Calculated properties

formula  space group  system  functional  calculated smallest direct gap [eV]
Ba2NF  R-3m  at 4 GPa  DD-RSH-CAM  2.415
Zr₃Pt₃Ge₂C  I-4m2  -  r²SCAN+rVV10  0.544